At the r2SCAN meta-GGA level, LaZrPd₂Sb₂ [P3̄m1] shows a Drude plasma energy (mean over directions) of 2.773 eV, a Drude plasma energy (in the basal plane) of 2.818 eV, a Drude plasma energy (along c) of 2.682 eV, a resistivity times mean free path, ρλ (mean over directions) of 23.34 10⁻¹⁶ Ω m², a resistivity times mean free path, ρλ (in the basal plane) of 24.98 10⁻¹⁶ Ω m² and a resistivity times mean free path, ρλ (along c) of 20.63 10⁻¹⁶ Ω m². According to DFT (PBEsol), PtIn2 [I4/mcm] (on the lattice of RhIn2) has a Drude plasma energy (mean over directions) of 6.429 eV, a Drude plasma energy (in the basal plane) of 6.784 eV, a Drude plasma energy (along c) of 5.653 eV, a resistivity times mean free path, ρλ (mean over directions) of 10.61 10⁻¹⁶ Ω m², a resistivity times mean free path, ρλ (in the basal plane) of 10.39 10⁻¹⁶ Ω m² and a resistivity times mean free path, ρλ (along c) of 11.07 10⁻¹⁶ Ω m². At the r2SCAN meta-GGA level, Ca₃In₂Ge [Cmmm] shows a Drude plasma energy (mean over directions) of 3.784 eV and a resistivity times mean free path, ρλ (mean over directions) of 29.58 10⁻¹⁶ Ω m². At the DFT-LDA level, AuAs [Cmcm] (remark: doubtful: it relaxed to a cell whose proportions differ from the given one's by over 8%) shows a Drude plasma energy (mean over directions) of 6.131 eV and a resistivity times mean free path, ρλ (mean over directions) of 11.35 10⁻¹⁶ Ω m². At the DFT (PBEsol) level, BaGa2 [I41/amd] (remark: doubtful) shows a Drude plasma energy (mean over directions) of 2.839 eV, a Drude plasma energy (in the basal plane) of 2.654 eV and a Drude plasma energy (along c) of 3.178 eV. At the r2SCAN meta-GGA level, BaCdAl₂Si [Imm2] (remark: doubtful) shows a Drude plasma energy (mean over directions) of 3.156 eV and a resistivity times mean free path, ρλ (mean over directions) of 34.57 10⁻¹⁶ Ω m². At the DFT (PBEsol) level, MgGa [Cmmm] (remark: doubtful) shows a Drude plasma energy (mean over directions) of 8.598 eV and a resistivity times mean free path, ρλ (mean over directions) of 8.732 10⁻¹⁶ Ω m². According to r2SCAN meta-GGA, GaAl₂N₂P [P3m1] (-0.75% uniaxial deformation along [112̄0]) (remark: doubtful) has a Drude plasma energy (mean over directions) of 1.623 eV. At the DFT (PBEsol) level, SrAu₄Sb [F4̄3m] shows a Drude plasma energy (mean over directions) of 3.542 eV, a resistivity times mean free path, ρλ (mean over directions) of 22.12 10⁻¹⁶ Ω m², a Poisson's ratio (Hill average) of 0.386, a longitudinal speed of sound in a polycrystal of 3.266 km/s, a transverse speed of sound in a polycrystal of 1.408 km/s and an elastic Debye temperature of 171.7 K. At the DFT (PBEsol) level, TiNbGe [Pmm2] (remark: doubtful) shows a Drude plasma energy (mean over directions) of 3.383 eV. According to DFT (PBEsol), LaGa₃Al₂ [P3̄m1] (remark: doubtful: two programs disagree under PBEsol) has a Drude plasma energy (mean over directions) of 4.811 eV, a Drude plasma energy (along c) of 2.739 eV and a resistivity times mean free path, ρλ (along c) of 46.85 10⁻¹⁶ Ω m². According to DFT (PBEsol), TiCoIrAl [Pmmm] has a Drude plasma energy (mean over directions) of 3.599 eV, a resistivity times mean free path, ρλ (mean over directions) of 15.38 10⁻¹⁶ Ω m², a Poisson's ratio (Hill average) of 0.316, a longitudinal speed of sound in a polycrystal of 5.700 km/s, a transverse speed of sound in a polycrystal of 2.957 km/s and an elastic Debye temperature of 417.1 K. According to r2SCAN meta-GGA, ZnY3N [Pm-3m] has a Drude plasma energy (mean over directions) of 1.730 eV, a resistivity times mean free path, ρλ (mean over directions) of 42.81 10⁻¹⁶ Ω m², a Poisson's ratio (Hill average) of 0.199, a longitudinal speed of sound in a polycrystal of 5.722 km/s, a transverse speed of sound in a polycrystal of 3.506 km/s and an elastic Debye temperature of 413.6 K. According to DFT (PBEsol), LiNi [R3̄m] has a Drude plasma energy (mean over directions) of 4.159 eV, a Drude plasma energy (in the basal plane) of 5.048 eV, a Drude plasma energy (along c) of 0.964 eV, a resistivity times mean free path, ρλ (mean over directions) of 13.87 10⁻¹⁶ Ω m², a resistivity times mean free path, ρλ (in the basal plane) of 9.702 10⁻¹⁶ Ω m² and a resistivity times mean free path, ρλ (along c) of 98.97 10⁻¹⁶ Ω m². According to r2SCAN meta-GGA, RuRh₂Zn [I4̄m2] (remark: doubtful) has a Drude plasma energy (mean over directions) of 5.208 eV and a Drude plasma energy (in the basal plane) of 5.826 eV. According to r2SCAN meta-GGA, MgPt₂In [P4/mmm] has a Drude plasma energy (mean over directions) of 7.299 eV, a Drude plasma energy (in the basal plane) of 8.095 eV, a Drude plasma energy (along c) of 5.364 eV, a resistivity times mean free path, ρλ (mean over directions) of 10.79 10⁻¹⁶ Ω m², a resistivity times mean free path, ρλ (in the basal plane) of 8.718 10⁻¹⁶ Ω m² and a resistivity times mean free path, ρλ (along c) of 20.56 10⁻¹⁶ Ω m².